| compound | symmetry | case | theory | remark | result |
|---|---|---|---|---|---|
| TeCl2⁻ + Cl dissociation channel of electron attachment to an isolated TeCl3 molecule | - | - | B2GP-PLYP-D3(BJ)//ωB97X-D3(BJ) | not checked against measurements | thermochemical threshold energy at 0 K -1.13 eV |
| wz-AlN with B on 25% of all cation sites, added plane by plane to adjacent (0001) layers | - | stress-free, Al36B12N48 cell | DFT-LDA | - | longitudinal sound speed along c at open circuit 11.65 km/s |
| TiB2 | P6/mmm | aluminum impurity atoms dissolved, rich limits set by the pure elements or spontaneous vacancies, ignoring other compounds | RPBE on r2SCAN geometries | not checked against measurements; may not be converged with the cell's size; this route is in doubt | equilibrium activation energy of diffusion as an interstitial, from its most stable site (Ti-rich) 8.55 eV; equilibrium activation energy of diffusion as an interstitial, from its most stable site (B-rich) 11.37 eV |
| bare Al(111) surface | - | surface Al atom (bonded to 8 Al, and to Mo of the adsorbate; level with the adsorbate-free surface's top heavy atom; one of 2 alike) beside the adsorbed product of the step MoCl5 → MoCl4* + Cl*, coverage 0.91 per nm² | r2SCAN+rVV10 | the product may have lower forms | shortest bond length Al-Al 2.75 Å; longest bond length Al-Al 2.85 Å; bond length Al-Mo (to the adsorbate) 2.58 Å |